Crystal & System & Method & Remark & ¹⁷O quadrupolar coupling constant C_Q [MHz] \\
\hline
low-density amorphous structure of InGaZnO$_4$ at 4.75 grams per cubic centimetre & O atom (bonded to 2 In and 1 Ga; 3.99 Å from the defect) at an O vacancy (charge +2; the missing O was bonded to 1 In, 1 Ga and 1 Zn; nearest metals Zn at 2.0 Å, In at 2.3 Å, Ga at 2.9 Å, Zn at 3.2 Å and Ga at 3.3 Å) & LAK on r²SCAN geometries & such values missed their lab check; a learned potential made the glass & 4.06 \\